Simulation summary

slab model of the orthorhombic Pca21 Hf$_{0.5}$Zr$_{0.5}$O$_2$ (100) surface (free-standing, 6 cation layers), polar axis c, Hf and Zr in alternate planes, 1×2 cell, bare, doped with 1 Ti for Hf per 51 Å² cell, dopants in the second cation layer at the face with the lower vacuum level before doping by PBEsol on r2SCAN+rVV10 geometries (remark: the same calculation in r2SCAN+rVV10 missed its lab check; the doped film is only metastable with the dopants in the middle) → segregation energy relative to the slab center (negative = favorable) -0.007 eV per Ti